Calculated properties

Formula, Symmetry, Method, Result
Mg-Au-Ga compound Mg3Au4Ga2, "C2/m, no. 12", DFT (r2SCAN), "L* value 84; CIELAB a* (+ red, − green) 7; b* value 1; C*ab 7"
Ba-In-Ga-Sn compound Ba2In4Ga3Sn, "P-4m2, no. 115", DFT (r2SCAN), shortest In–Ga bond length 2.70 Å; shortest In–Sn bond length 2.91 Å; shortest Ba–In bond length 3.72 Å